## Au2CuGa in Amm2
r²SCAN results
partial DOS of Au 5d states at EF per eV and Au atom: 0.078
partial DOS of Cu 3d states at EF per eV and Cu atom: 0.10
partial DOS of Ga 4s states at EF per eV and Ga atom: 0.098
partial DOS of Ga 4p states at EF per eV and Ga atom: 0.31

## Fe₃Ba₃O₈ in Amm2, orthorhombic
r2SCAN+U results
partial DOS of Ba 5d states at EF per eV and Ba atom: 0.008
partial DOS of Fe 3d states at EF per eV and Fe atom: 0.063
partial DOS of O 2p states at EF per eV and O atom: 0.071

## GaNi₁₆Ca₂ in R3m, rhombohedral
r²SCAN results
partial DOS of Ca 3d states at EF per eV and Ca atom: 0.14
partial DOS of Ni 3d states at EF per eV and Ni atom: 1.07
partial DOS of Ga 4s states at EF per eV and Ga atom: 0.12
partial DOS of Ga 4p states at EF per eV and Ga atom: 0.21

## Ga₄Au₅Cu in C2/m, monoclinic
r²SCAN results
partial DOS of Cu 3d states at EF per eV and Cu atom: 0.092
partial DOS of Au 5d states at EF per eV and Au atom: 0.086
partial DOS of Ga 4s states at EF per eV and Ga atom: 0.10
partial DOS of Ga 4p states at EF per eV and Ga atom: 0.38